Compound  Symmetry  Case  Functional  Remark  Magnetization M [μ_B/atom]  observed
Ca2TaTiO6  R3, No. 146  constrained to the Ca2TaPbO6 lattice  MS-PBEl  -  0.10  -
BaYMn2O6  P4/mmm, No. 123  -  PBEsol  -  0.69  -
RuCo  Pmma, No. 51  constrained to the RuIr lattice  LAK  -  1.79  -
MnNi6Ga  P4/mmm, No. 123  under uniaxial strain of -2.4% in the [001] direction, other dimensions fixed  rMS-RPBEl  -  0.74  -
MnFeF6  R-3, No. 148  constrained to the MnNiF6 lattice  HSE06  -  0.88  -
MnPb4  Fmmm, No. 69  constrained to the MnSn4 lattice  PBEsol+SOC  -  0.00  -
MgMn2PbO6  R3  -  MVS  -  0.64  -
BeMn3Te4  P-4m2, No. 115  -  r²SCAN  -  0.00  -
B2 FeAl  -  uniaxial strain ε = +1% along [110]  r²SCAN  -  0.40  -
PdNiF6  R-3, No. 148  uudd state  mTASK  -  0.00  PdNiF6 (LiSbF6 type, R-3): saturation moment per atom = 0.177 μB (4.2 K, magnetization vs 1/H)
orthorhombic MnCoSi  -  under biaxial strain of +3% in the (001) plane, other dimensions fixed  AM05+SOC  -  1.17  -
Pt5Ni4Cu  P4/mmm  -  BEEF-vdW  -  0.40  -
Zr2OsCo  R-3m, No. 166  (110) biaxial strain, ε = +1.5%  PBEsol  not the ground state  0.00  -
Mn3Co4Ga  P4/mmm  -  r²SCAN  -  1.52  -
LaGd5IrSe2  Amm2, No. 38  -  PBEsol  -  4.07  -
paramelaconite (Cu4O3)  -  (110) biaxial strain, ε = -2.4%  HSE06  -  0.29  -
Mn6RuPd  Pm-3, No. 200  constrained to the V6RuPd lattice  r²SCAN  doubtful  2.64  -
1T-VSe2  -  P = 1 GPa  PBEsol  -  0.22  -
MnS6F2  C2/m  spins alternating (010) planes  DD-r2SCANH  -  0.00  -
MnPd2  C2/m, No. 12  -  r²SCAN  -  0.00  -
TiCo4Ir3  I4/mmm, No. 139  P = 9 GPa  r²SCAN  doubtful: it relaxed to a cell whose proportions differ from the given one's by over 8%  1.13  -
LaFeO3  Imma  -  vdW-DF-C09  -  0.00  LaFeO3 (orthorhombic perovskite, Pnma): saturation moment per atom = 0.0088 μB (single crystal, in a saturating field, weak ferromagnetic moment of canted antiferromagnet, bulk)
RuPt2AgCu4  R-3m, No. 166  -  r²SCAN  -  0.29  -
CePd2In  Fm-3m, No. 225  -  PBEsol  -  0.08  -
V3Se2Te4  P3m1, No. 156  constrained to the Mo3Se2Te4 lattice  MS0  -  0.35  -
Fe2Rh8Zn2SnPb3  I4/mmm, No. 139  uniaxial strain ε = -0.8% along [001]  r²SCAN  -  0.52  -
CrFe2Te4  Cm, No. 8  constrained to the CrV2Te4 lattice  PBEsol  -  0.28  -
ScCr2Ge2  I4/mmm  -  SOGGA  -  0.00  -
L12 PtNi3  -  AFM stacking of FM (111) layers  HSE06  -  0.00  PtNi3 (Cu3Au type (L1_2), ordered, Pm-3m): saturation moment per atom = 0.38 μB (annealed, ordered; extrapolated to 0 K)
TiMn2Te6  C2/m  +1.5% shear strain between [010] and [001]  r2SCAN+rVV10  -  0.67  -
Mn3Ag4In  I4/mmm, No. 139  constrained to the Mn3Pd4In lattice  r²SCAN  -  1.52  -
BaScCoO6  P312, No. 149  constrained to the BaScIrO6 lattice  LDA  -  0.44  -